Computed values

Task: estimate the PBEsol result for WZrCrN3 [P3m1].
Answer: C33 687.1 GPa, C44 122.5 GPa, Poisson's ratio νH in the Hill approximation 0.273, polycrystalline longitudinal elastic wave velocity vl 7.304 km s⁻¹, transverse wave speed cT in a polycrystalline solid 4.083 km s⁻¹ and ΘD (elastic) 628.2 K

Measurements on unstrained CdSe (P63mc) find a band gap of 1.7 eV (300 K).
Task: estimate the M05-2X result for hexagonal CdSe (+2% strain along [1-100], no Poisson relaxation).
Answer: calculated E_gap 3.76 eV

Q: What does r2SCAN give for InY2Si [Amm2]?
A: The DOS near EF (about ±0.2 eV) is 0.629 states/eV per atom, the direction-averaged Drude plasma frequency is 3.337 eV and the direction-averaged resistivity scaling figure of merit (ρ0λ) is 18.71 10⁻¹⁶ Ω m².

Q: What does DSH give for Ga3InTe3Se [P3m1]?
A: The calculated smallest direct gap is 1.562 eV.

Q: What does PBEsol give for Cs2Na2HfSe3S [P1]?
A: The min. optical phonon freq. at Γ (imag. as negative) is 23.59 cm-1, the mean high-frequency relative permittivity is 3.471 and the isotropically averaged refractive index n(λ → ∞) is 1.863.

Task: estimate the r2SCAN result for RaRbF6 [Pm-3] (+2% strain along [001], no Poisson relaxation).
Answer: min. optical phonon freq. at Γ (imag. as negative) 68.39 cm-1

Q: What does LDA give for AlGaAg2Sr [Imm2]?
A: The DOS near EF (about ±0.2 eV) is 0.526 states/eV per atom.

Q: What does optPBE-vdW give for SnPb2SrTe4 [P2/m] (remark: doubtful)?
A: The electron effective mass is 0.14 m0.

Task: estimate the PBEsol result for CaMgPH [R-3m].
Answer: B0 53 GPa

Q: What does SG4 give for AuRb3Cl2 [Immm]?
A: The directionally averaged hole effective mass (harmonic mean) is 1.506 m0.

Q: What does BLYP give for Pt4Zr3P4 [I-42m] (remark: doubtful: it includes the strain energy of another functional's geometry)?
A: The formation energy from the elements is -0.81 eV/atom.

Task: estimate the LDA result for BiSbTi4O11 [Cm] (remark: doubtful: the cell and its end members may not have kept one structure).
Answer: mixing energy relative to Bi2Ti4O11 and Sb2Ti4O11 in the C2/m structure -0.303 meV per atom

Task: estimate the r2SCAN result for ZnCuAgSiSe4 [I-4] (-0.5% biaxial strain parallel to (100)).
Answer: E_strain 0.244 meV per atom and mean in-plane stress (negative in compression) -0.353 GPa

Q: What does HSE06 give for In3GaP3As [Pm] (-0.75% biaxial strain in the (001) plane)?
A: The volume is 24.7 A^3/atom.

Q: What does PET-OMAD-S (machine-learned potential) give for SnSi6C7 [I-4m2]?
A: The volume is 11.0 A^3/atom.

Q: What does PBEsol give for ordered Mg0.25Zn0.75Se [Pmm2]?
A: The low-frequency dielectric constant is 9.5.

Q: What does r2SCAN give for Mn3Al2Hf [P4/mmm]?
A: The volume is 15.4 A^3/atom.

Task: estimate the PBEsol result for TaNb2MoCo2 [Fmm2] (remark: without LO-TO splitting).
Answer: ω_max(Γ) 341 cm-1

Task: estimate the sX-LDA result for thortveitite-type Sc2Ge2O7.
Answer: calculated E_gap 6.14 eV

Task: estimate the LDA (VWN) result for Hg2MgTe3 [Imm2] (under 6 GPa).
Answer: calculated smallest direct gap 0.367 eV

Q: What does r2SCAN+rVV10 give for GaRh7 [Fm-3m] (remark: doubtful)?
A: The DOS near EF (about ±0.2 eV) is 1.028 states/eV per atom.

Q: What does r2SCAN give for ScLi2CsBr6 [R-3]?
A: The min. optical phonon freq. at Γ (imag. as negative) is 32.62 cm-1, the mean high-frequency relative permittivity is 2.794, the isotropically averaged refractive index n(λ → ∞) is 1.672 and the optical birefringence (extraordinary minus ordinary) is -0.120.

Task: estimate the N12 result for PdAu [Pmma].
Answer: DOS near EF (about ±0.2 eV) 0.651 states/eV per atom and average vF 4.082 10⁵ m/s

Task: estimate the r2SCAN result for Rb2InBiBr6 [R3].
Answer: directionally averaged hole effective mass (harmonic mean) 0.233 m0 and maximum zone-centre vibrational frequency of the computational cell 149.3 cm-1